Simulation summary

Task: estimate the r²SCAN+D3(BJ) result for Cu2SnBr6 (R-3) (at a pressure of 4 GPa) (remark: without LO-TO splitting).
Answer: highest Γ-point phonon frequency 230 cm⁻¹

Task: estimate the evGW0@r²SCAN result for ordered In0.25Al0.75Sb (P-43m) (at a pressure of 2 GPa).
Answer: theoretical minimum direct band gap 1.537 eV

Task: estimate the r²SCAN result for In4GaPAs4 (Imm2).
Answer: average volume per atom 27 A^3/atom

Q: What does rVV10 give for YSI (Pmmn)?
A: The formation energy from the elements is -2.1 eV/atom.

Q: What does r²SCAN+D3(BJ) give for W4Se3STe4 (Cm)?
A: The mass density is 9.023 g/cm^3, the average nearest-neighbor distance is 2.550 Å, the lattice parameter along the a axis is 11.71 Å, the cell parameter along the b axis is 6.789 Å, the cell parameter along the c axis is 8.208 Å and the β (conventional cell) is 121.3 °.

Task: estimate the OFR2 result for CsRbSiH6 (F-43m).
Answer: average volume per atom 15 A^3/atom

Task: estimate the GGA-PBEsol result for PtGeTe (P213).
Answer: average volume per atom 20 A^3/atom

Q: What does r²SCAN+rVV10 give for BaAuH3 (R3m)?
A: The average volume per atom is 16 A^3/atom.